RbAgInF6 in C2 by r2SCAN → mean spins with what they induce (Ag) 1 μB
MgMnN2 in #166 by r2SCAN → mean spins with what they induce (Mn) 2.87 μB
PdCrTiO6 in P42nm by r2SCAN → mean spins with what they induce (Cr) 2 μB
IrF4 in P21/c by r2SCAN+rVV10 → mean spins with what they induce (Ir) 1 μB
cubic perovskite LaCrO3 by r2SCAN → mean spins with what they induce (Cr) 2.91 μB
MgGeIrO6 in #163 by r2SCAN → mean spins with what they induce (Ir) 2.61 μB
Sr2CeRhO6 in #14 by r2SCAN → mean spins with what they induce (Rh) 1 μB
CoSc2O4 in #227 by r2SCAN+U → mean spins with what they induce (Co) 3 μB